Computed values

BaIn2Rh (Cmcm) / r²SCAN / colour CIELAB (L*): 75 / colour CIELAB (a*): 4 / colour CIELAB (b*): 4 / colour CIELAB (C*): 6
AuNb2Rh (P4/mmm) / r²SCAN / colour CIELAB (L*): 83 / colour CIELAB (a*): -1 / colour CIELAB (b*): 8 / colour CIELAB (C*): 8
PdPt2Zn8 (Immm) / r²SCAN / colour CIELAB (L*): 86 / colour CIELAB (a*): 0.00 / colour CIELAB (b*): 16 / colour CIELAB (C*): 16
PSe4Y5 (I4/mmm) / r²SCAN / colour CIELAB (L*): 60 / colour CIELAB (a*): 21 / colour CIELAB (b*): 27 / colour CIELAB (C*): 35